Computed values

## Zn2Ir4FeZr (P4/mmm)
DFT-r2SCAN results
zirconium 4d occupation number per atom: 3.2
DOS-weighted average of E − E_F over occupied Zr 4d states: -3.33 eV
iron 3d occupation number per atom: 6.4
DOS-weighted average of E − E_F over occupied Fe 3d states: -3.81 eV
iridium 5d occupation number per atom: 8.2
DOS-weighted average of E − E_F over occupied Ir 5d states: -2.85 eV

## SbSeBr (antimony selenobromide) (Pnma)
r2SCAN+rVV10 results
antimony 5s occupation number per atom: 1.9
occupied Sb 5s band center relative to the valence band maximum: -8.02 eV
antimony 5p occupation number per atom: 2.4
selenium 4p occupation number per atom: 4.3
occupied Se 4p band center relative to the valence band maximum: -2.48 eV
bromine 4p occupation number per atom: 5.4

## GaKSb4 (Pnma)
r2SCAN+rVV10 results
potassium 3p occupation number per atom: 6.0
occupied K 3p band center relative to the valence band maximum: -14.76 eV
gallium 4s occupation number per atom: 1.2
occupied Ga 4s band center relative to the valence band maximum: -6.65 eV
gallium 4p occupation number per atom: 2.1
antimony 5s occupation number per atom: 1.7

## VZrS4 (C2/m)
r2SCAN+rVV10 results
zirconium 4d occupation number per atom: 2.7
vanadium 3d occupation number per atom: 3.6
DOS-weighted average of E − E_F over occupied V 3d states: -2.52 eV
sulfur 3p occupation number per atom: 4.5
DOS-weighted average of E − E_F over occupied S 3p states: -2.81 eV

## Nb2Ta4C5 (C2/m)
DFT-r2SCAN results
tantalum 5d occupation number per atom: 3.8
niobium 4d occupation number per atom: 4.0
DOS-weighted average of E − E_F over occupied Nb 4d states: -4.35 eV
carbon 2p occupation number per atom: 3.3
DOS-weighted average of E − E_F over occupied C 2p states: -5.11 eV

## PbH4S3O12 (P-1)
r2SCAN+rVV10 results
sulfur 3p occupation number per atom: 1.3
occupied S 3p band center relative to the valence band maximum: -6.36 eV
oxygen 2p occupation number per atom: 4.9
occupied O 2p band center relative to the valence band maximum: -3.08 eV

## Rb5N2I4 (P2/m)
r2SCAN+rVV10 results
rubidium 4p occupation number per atom: 6.0
occupied Rb 4p band center relative to the valence band maximum: -13.22 eV
nitrogen 2p occupation number per atom: 3.4
occupied N 2p band center relative to the valence band maximum: -6.78 eV
iodine 5p occupation number per atom: 5.7
occupied I 5p band center relative to the valence band maximum: -4.23 eV

## Sn7In2Ba2 (C2/m)
DFT-r2SCAN results
tin 5s occupation number per atom: 1.5
DOS-weighted average of E − E_F over occupied Sn 5s states: -6.97 eV
tin 5p occupation number per atom: 2.7
DOS-weighted average of E − E_F over occupied Sn 5p states: -2.51 eV

## Mn3Cr2Si3O12 (Ia-3d)
r2SCAN+U results
manganese 3d occupation number per atom: 5.2
occupied Mn 3d band center relative to the valence band maximum: -2.58 eV
chromium 3d occupation number per atom: 4.1
occupied Cr 3d band center relative to the valence band maximum: -2.65 eV
silicon 3p occupation number per atom: 0.9
occupied Si 3p band center relative to the valence band maximum: -5.72 eV

## NaMnAlF6 (P-31c)
r2SCAN+U results
manganese 3d occupation number per atom: 5.1
occupied Mn 3d band center relative to the valence band maximum: -1.26 eV
aluminum 3p occupation number per atom: 0.5
occupied Al 3p band center relative to the valence band maximum: -5.09 eV
fluorine 2p occupation number per atom: 5.7
occupied F 2p band center relative to the valence band maximum: -3.76 eV

## VTi2B2 (P4/mbm)
DFT-r2SCAN results
titanium 3d occupation number per atom: 2.9
DOS-weighted average of E − E_F over occupied Ti 3d states: -2.02 eV
vanadium 3d occupation number per atom: 3.8
DOS-weighted average of E − E_F over occupied V 3d states: -1.80 eV
boron 2p occupation number per atom: 2.7
DOS-weighted average of E − E_F over occupied B 2p states: -3.02 eV

## La8PdIn2 (Immm)
DFT-r2SCAN results
lanthanum 5d occupation number per atom: 2.3
DOS-weighted average of E − E_F over occupied La 5d states: -1.20 eV
lanthanum 4f occupation number per atom: 0.1
DOS-weighted average of E − E_F over occupied La 4f states: -0.92 eV
palladium 4d occupation number per atom: 9.1
DOS-weighted average of E − E_F over occupied Pd 4d states: -3.58 eV

## Al9NiCo2 (Immm)
DFT-r2SCAN results
cobalt 3d occupation number per atom: 8.1
DOS-weighted average of E − E_F over occupied Co 3d states: -2.02 eV
nickel 3d occupation number per atom: 8.9
DOS-weighted average of E − E_F over occupied Ni 3d states: -3.03 eV
aluminum 3p occupation number per atom: 2.2
DOS-weighted average of E − E_F over occupied Al 3p states: -4.25 eV

## Sc7Cl12 (R3)
DFT-r2SCAN results
scandium 3d occupation number per atom: 1.7
occupied Sc 3d band center relative to the valence band maximum: -2.43 eV
chlorine 3p occupation number per atom: 5.5
occupied Cl 3p band center relative to the valence band maximum: -5.55 eV

## PuLiRb2I5 (Cmc2_1)
r2SCAN+U results
rubidium 4p occupation number per atom: 6.0
occupied Rb 4p band center relative to the valence band maximum: -12.76 eV
plutonium 6d occupation number per atom: 1.4
plutonium 5f occupation number per atom: 6.0
occupied Pu 5f band center relative to the valence band maximum: -0.41 eV
iodine 5p occupation number per atom: 5.5

## AmMn2Eu3O8 (Amm2)
r2SCAN+U results
americium 6d occupation number per atom: 1.1
DOS-weighted average of E − E_F over occupied Am 6d states: -4.32 eV
americium 5f occupation number per atom: 6.4
DOS-weighted average of E − E_F over occupied Am 5f states: -0.65 eV
oxygen 2p occupation number per atom: 4.9
DOS-weighted average of E − E_F over occupied O 2p states: -4.07 eV

## hexagonal lutetium trihydride
DFT-r2SCAN results
lutetium 5d occupation number per atom: 2.1
DOS-weighted average of E − E_F over occupied Lu 5d states: -4.28 eV
lutetium 4f occupation number per atom: 14
DOS-weighted average of E − E_F over occupied Lu 4f states: -4.79 eV
hydrogen 1s occupation number per atom: 1.1
DOS-weighted average of E − E_F over occupied H 1s states: -4.72 eV

## La4Ni3Sn8 (Pmm2)
DFT-r2SCAN results
lanthanum 5d occupation number per atom: 2.2
DOS-weighted average of E − E_F over occupied La 5d states: -2.16 eV
lanthanum 4f occupation number per atom: 0.2
DOS-weighted average of E − E_F over occupied La 4f states: -1.43 eV
nickel 3d occupation number per atom: 8.9
DOS-weighted average of E − E_F over occupied Ni 3d states: -1.90 eV

## Ni4MgO8 (R-3m)
r2SCAN+U results
nickel 3d occupation number per atom: 8.0
occupied Ni 3d band center relative to the valence band maximum: -3.86 eV
oxygen 2p occupation number per atom: 4.9
occupied O 2p band center relative to the valence band maximum: -3.61 eV

## YFeNi2 (R-3m)
DFT-r2SCAN results
yttrium 4d occupation number per atom: 2.3
DOS-weighted average of E − E_F over occupied Y 4d states: -2.62 eV
iron 3d occupation number per atom: 6.6
DOS-weighted average of E − E_F over occupied Fe 3d states: -3.25 eV
nickel 3d occupation number per atom: 8.8
DOS-weighted average of E − E_F over occupied Ni 3d states: -2.30 eV

## AlB2-type VB2 (P6/mmm)
DFT-r2SCAN results
vanadium 3d occupation number per atom: 3.9
DOS-weighted average of E − E_F over occupied V 3d states: -3.42 eV
boron 2p occupation number per atom: 2.6
DOS-weighted average of E − E_F over occupied B 2p states: -6.34 eV

## ZnEuIO6 (P312)
DFT-r2SCAN results
iodine 5p occupation number per atom: 1.4
occupied I 5p band center relative to the valence band maximum: -6.46 eV
oxygen 2p occupation number per atom: 5.0
occupied O 2p band center relative to the valence band maximum: -2.69 eV

## NpAcTl2Se4 (P2/m)
r2SCAN+rVV10 results
thallium 6s occupation number per atom: 1.9
occupied Tl 6s band center relative to the valence band maximum: -5.04 eV
thallium 6p occupation number per atom: 0.9
actinium 6d occupation number per atom: 1.8
actinium 5f occupation number per atom: 0.4
occupied Ac 5f band center relative to the valence band maximum: -2.57 eV

## AlV5 (Cmmm)
DFT-r2SCAN results
vanadium 3d occupation number per atom: 3.9
DOS-weighted average of E − E_F over occupied V 3d states: -1.68 eV
aluminum 3p occupation number per atom: 2.6
DOS-weighted average of E − E_F over occupied Al 3p states: -2.85 eV